Calculations on rhombohedral Na3Cu7S7 in R3m, #160 with DFT-PBEsol yield a cell volume per atom of 16.9 Å3/atom.
With DFT-PBE, we obtain for FeS16 in P-4 a formation energy of 0.01 eV per atom.